orthorhombic PtAg2 intermetallic [Cmcm, orthorhombic] by HSE06 -> calculated VBM–CBM gap 0.00 eV
tetragonal HfPtPdCu intermetallic [I-4m2, tetragonal], +1.6% biaxial strain in the (001) plane by HSE06 -> calculated VBM–CBM gap 0.00 eV